Simulation summary

A H–Al defect pair (Hᵢ–Al_Ge) in hexagonal GeO₂ (charge +1, spin 1/2, about C1 symmetry, nucleus: Ge with 4 O at 1.73 to 1.75 Å, 4.02 Å from the atom with the most spin) was studied in DD-PBE0 on HSE06 geometries (remark: HSE06, which gave the structure, may spread the hole too far), where its ⁷³Ge NQCC (eQV_zz/h) equals 11.9 MHz and its Voronoi spin population of the atom equals -0.001 electrons. Within PBEsol on HSE06 geometries, a Ge–Be defect pair (Ge_Si–Be_Si) in 4H-SiC in P6₃mc, no. 186 (4H polytype, charge -1, spin 1/2, on the hexagonal site of Si and the hexagonal site of Si, about C1 symmetry, nucleus: Ge with 4 C at 1.94 to 1.98 Å, part of the defect, 4.84 Å from the atom with the most spin) is found to have a ⁷³Ge NQCC (eQV_zz/h) of 10.3 MHz and a Voronoi spin population of the atom of 0.014 electrons. An Y–Ge defect pair (Y_Al–Ge_Al) in wurtzite AlN in P6₃mc, no. 186 (charge 0, spin 1/2, about C1 symmetry, nucleus: Ge with 4 N at 1.91 to 1.96 Å, part of the defect and with the most spin) was studied in r2SCAN on HSE06 geometries (remark: this charge is never the stable one; the sign means little, as η is near 1), where its ⁷³Ge NQCC (eQV_zz/h) equals 22.8 MHz.